HSE06 predicts that the S-Zr pair (S_N–Zr_Al) in wurtzite AlN (P6_3mc) (charge +1, spin 1/2, about Cs symmetry, nucleus: Al with 3 N at 1.85 to 1.86 Å and 1 S at 2.20 Å, 3.83 Å from the atom with the most spin) (remark: the isotropic part lacks core polarization) has a smallest-magnitude principal component of A(²⁷Al) of 28.4 MHz, an intermediate-magnitude principal component of A(²⁷Al) of 28.7 MHz and a ²⁷Al principal hyperfine constant A_ii (largest in magnitude) of 37.0 MHz.

HSE06 gives an oxygen divacancy (V_O–V_O) in theta-Al2O3 (charge +1, spin 1/2, on the O site with 3 Al at a mean 1.83 Å and the O site with 3 Al at a mean 1.79 Å, about C1 symmetry, nucleus: Al with 3 O at 1.77 to 1.82 Å, 2.62 Å from the atom with the most spin) (remark: this charge is never the stable one; the isotropic part lacks core polarization) a smallest-magnitude principal component of A(²⁷Al) of 120 MHz, an intermediate-magnitude principal component of A(²⁷Al) of 122 MHz and a ²⁷Al principal hyperfine constant A_ii (largest in magnitude) of 145 MHz.